First-principles data

r²SCAN run on InGaZnO₄ with an amorphous structure, Zn atom (bonded to 5 O; 3.44 Å from the defect) at interstitial H (charge -1; as H on metal; nearest metals Zn at 1.7 Å, Ga at 1.9 Å, In at 3.0 Å, In at 3.3 Å and Zn at 3.4 Å) (remark: such values missed their lab check; a learned potential made the glass; usually not the lowest form at this charge) finished: C_Q(⁶⁷Zn) = 21.3 MHz, asymmetry parameter η of the electric field gradient tensor = 0.84